Computed values

At the r²SCAN+rVV10 level, Bi2Sb4Se9 in P-1 (remark: doubtful: it includes the strain energy of another functional's geometry) shows an E_f of -0.3 eV atom⁻¹.